revPBE gives NaCl-type BrK a lattice constant a of 6.892 Å. When it is measured, a = 6.59 Å (rock salt, single crystal, X-ray diffraction).